{"formula": "monoclinic Sc₈Ga₂Sn", "sg": "#12", "xc": "DFT (r2SCAN)", "electronic DOS at the Fermi energy [per eV per atom]": 0.86}
{"formula": "La2Ge3Si", "sg": "Imm2", "xc": "DFT (r2SCAN)", "spectral width of the indefinite-permittivity range [eV]": 0.00, "mean ε2 over 800–2500 nm (interband only, no Drude term)": 42}